First-principles data

| Crystal | Space group | Case | Theory | Result |
|---|---|---|---|---|
| MnCoFe2 | P4/mmm | 1 + 1 superlattice | PBEsol | theoretical density 8.665 g/cc; mean nearest-neighbor separation 2.411 Å; lattice parameter a 2.768 Å; length of lattice vector c 5.642 Å; average bond length from Co to its 8 closest atoms 2.416 Å; average bond length from Mn to its 8 closest atoms 2.409 Å |
| MgCuAgSnTe4 | P2 | 2 + 2 superlattice | r2SCAN | theoretical density 5.405 g/cc; mean nearest-neighbor separation 2.685 Å; lattice parameter a 6.313 Å; lattice constant b 12.68 Å; length of lattice vector c 6.334 Å; conventional unit-cell parameter β 90.05 ° |
| AuPd₂Ni₂ | Pmmm, No. 47 | superlattice with a 1 + 1 repeat | PBEsol | theoretical density 12.96 g/cc; mean nearest-neighbor separation 2.611 Å; lattice parameter a 2.736 Å; lattice constant b 3.522 Å; length of lattice vector c 14.02 Å; average bond length from Ni to its 11 closest atoms 2.630 Å |
| Pd₂Ni₂TiZr | Cmm2, No. 35 | superlattice with a 2 + 2 repeat | r2SCAN | theoretical density 8.736 g/cc; mean nearest-neighbor separation 2.592 Å; lattice parameter a 4.658 Å; lattice constant b 8.364 Å; length of lattice vector c 9.159 Å; average bond length from Ni to its 10 closest atoms 2.690 Å |
| Cd₂Hg₂S₂TeSe | R3m, No. 160 | superlattice with a 2 + 2 repeat | r2SCAN | theoretical density 6.431 g/cc; mean nearest-neighbor separation 2.608 Å; lattice parameter a 4.338 Å; length of lattice vector c 85.22 Å; average bond length from Te to its 4 closest atoms 2.792 Å; average bond length from Se to its 4 closest atoms 2.666 Å |
| AgAsSe | Pnma, No. 62 | - | r2SCAN | theoretical density 5.663 g/cc; mean nearest-neighbor separation 2.438 Å; lattice parameter a 12.39 Å; lattice constant b 4.006 Å; length of lattice vector c 6.186 Å; average bond length from As to its 4 closest atoms 2.519 Å |
| Cd₆YLa | P4/mmm, No. 123 | superlattice with a 3 + 3 repeat | PBEsol | theoretical density 8.164 g/cc; mean nearest-neighbor separation 3.084 Å; lattice parameter a 5.055 Å; length of lattice vector c 21.54 Å; average bond length from Y to its 8 closest atoms 3.064 Å; average bond length from La to its 8 closest atoms 3.137 Å |
| Al₂Co₃Ni | P4/mmm, No. 123 | - | PBEsol | theoretical density 7.266 g/cc; mean nearest-neighbor separation 2.419 Å; lattice parameter a 2.827 Å; length of lattice vector c 8.278 Å; average bond length from Ni to its 8 closest atoms 2.391 Å |